## MgZnSe2 (magnesium zinc selenide) (P-4m2, no. 115), W-on-Zn substitution, alloy with an ordered atomic arrangement
DD-RSH-CAM results
nearest-neighbour W–Se distance, charge state +2: 2.42 angstrom
W dopant offset from the lattice site at q = +2: 0.01 angstrom
nearest-neighbour W–Se distance, charge state +1: 2.50 angstrom
W dopant offset from the lattice site at q = +1: 0.12 angstrom
nearest-neighbour W–Se distance, charge state -1: 2.55 angstrom
W dopant offset from the lattice site at q = -1: 0.61 angstrom